SrCaZr₂O₆ in Pmn2₁
functional: LDA
remark: doubtful: it includes the strain energy of another functional's geometry
energy relative to the composition-weighted average of SrZrO₃ and CaZrO₃ in their Pnma forms: 7.544 meV atom⁻¹